TaPt3 (Pm-3m, no. 221) / r2SCAN+rVV10 / D(E) averaged from about 0.2 eV below to about 0.2 eV above E_F 1.194 states/eV per atom / ⟨v_F⟩ 2.638 10⁵ m/s
2H-tin disulfide (P-3m1, no. 164) / r2SCAN+rVV10 / theoretical smallest valence-to-conduction band gap at the same k-point 2.217 eV [measured: smallest direct gap 2.88 eV (CdI2 type (C6), direct transition, optical absorption)]
MgYCu2 (Fm-3m, no. 225) / DFT (r2SCAN) / average distance an electron travels between collisions at room temperature 3.838 nm
V3IrRh2 (C2/m) / DFT (PBEsol) / elastic Debye temperature θ_D 447.7 K
Ga2BAlN3P (Pm) / BLYP / formation enthalpy -0.6 eV/atom
Ti6GaC (R-3, no. 148) / PBEsol+DMFT / maximum long-time d-shell magnetic moment in the paramagnetic phase 0.180 μB / largest unscreened (instantaneous) d-shell local moment 1.641 μB / quasiparticle mass renormalisation 1.248
CsIn2 (Imma, no. 74) / r2SCAN+SOC (remark: doubtful: it includes the strain energy of another functional's geometry) / formation enthalpy -0.2 eV/atom
TiTa2Mn (P4/mmm, no. 123) / DFT (PBEsol) / second-order elastic constant C13 143.6 GPa / second-order elastic constant C33 254.6 GPa / second-order elastic constant C44 81.94 GPa / ν_VRH 0.323 / longitudinal acoustic velocity (polycrystalline average) 4.903 km s⁻¹ / isotropic aggregate V_S 2.506 km s⁻¹
Cd5S4Se (R3m), at 6 GPa / hybrid DFT (HSE06) / theoretical smallest valence-to-conduction band gap at the same k-point 1.872 eV
RbPN2 (I4/mcm, no. 140) / PET-OMat-S+D3(BJ) (machine-learned potential) / V/N 20 Å³/atom
LaYO2 (R-3m, no. 166), at 3 GPa / DFT (r2SCAN) / lowest optical-branch frequency at the BZ center (negative for an imaginary mode) 96.01 cm⁻¹
Dy4Pt4BiSb3 (P-43m, no. 215) / PET-OMat-S (machine-learned potential) / V/N 24 Å³/atom
ZrTa2VSi2 (Cm) / DFT (LDA) / theoretical electronic band gap 0.0 eV
RbBa2TlI6 (R3, no. 146) / hybrid DFT (HSE06) / theoretical electronic band gap 4.8 eV
Ga2InAsSb2 (Imm2) / hybrid DFT (HSE06) / theoretical smallest valence-to-conduction band gap at the same k-point 0.310 eV
Ga3Al2P2Sb3 (R3m, no. 160) / DFT (PBEsol) / bulk modulus K 63 GPa
MgIn2P2 (R-3m, no. 166) / hybrid DFT (HSE06) / D(E) averaged from about 0.2 eV below to about 0.2 eV above E_F 0.031 states/eV per atom
YRhC2 (C2, no. 5) / rev-vdW-DF2 / D(E) averaged from about 0.4 eV below to about 0.4 eV above E_F 0.224 states/eV per atom
BaAlIn3 (I4mm, no. 107), on the lattice of BaMgIn3 / hybrid DFT (HSE06) / theoretical electronic band gap 0.0 eV
potassium hexachloroniobate(V) (R-3, no. 148), at 8 GPa / hybrid DFT (HSE06) / theoretical smallest valence-to-conduction band gap at the same k-point 3.170 eV
NaZr2SbTe2 (R-3m, no. 166) / DFT (PBEsol) / second-order elastic constant C33 69.32 GPa / second-order elastic constant C44 28.93 GPa / ν_VRH 0.292 / longitudinal acoustic velocity (polycrystalline average) 3.672 km s⁻¹ / isotropic aggregate V_S 1.990 km s⁻¹ / elastic Debye temperature θ_D 221.9 K
Ti6Nb3NiPd2 (Cmmm, no. 65) / hybrid DFT (HSE06) / V/N 16 Å³/atom
CoAu2CuSn2 (Immm, no. 71), +1.5% uniaxial strain along [100], other dimensions held / PET-OMat-S (machine-learned potential) (remark: not the ground state; without LO-TO splitting) / ω_max(Γ) 178 cm⁻¹
BaMgPt2O6 (Amm2) / DFT (PBEsol) / theoretical electronic band gap 0.9 eV
Cu2HgIn2SeS4 (Cm, no. 8) / DFT (LDA) / theoretical electronic band gap 0.0 eV
BaMg2AgSi (I4mm, no. 107) / DFT (r2SCAN) / formation enthalpy -0.3 eV/atom
LiNbO3-type MgTiO3 (R3c) / DD-r2SCANH / theoretical smallest valence-to-conduction band gap at the same k-point 5.794 eV [measured: MgTiO3 (R-3): band gap 3.7 eV (298 K)]
Rb2PdOSe (Imm2, no. 44), +1.8% shear strain between [010] and [001] / DFT (PBEsol) / E_strain 0.145 meV per atom / σ_shear 0.111 GPa
SrLaPSe (R3m, no. 160) / DFT (r2SCAN) / V/N 30 Å³/atom
V3PtS3Se5 (P3m1) / vdW-DF2 / V/N 23 Å³/atom
strontium hafnate (Cmcm, no. 63) / hybrid DFT (HSE06) / theoretical electronic band gap 5.6 eV [measured: SrHfO3 (cubic perovskite, Pm-3m): band gap 6.1 eV]
TaNbCo6 (Fm-3m, no. 225), +1% biaxial strain in the (110) plane / DFT (PBEsol) / ρ(300 K) 12 μΩ cm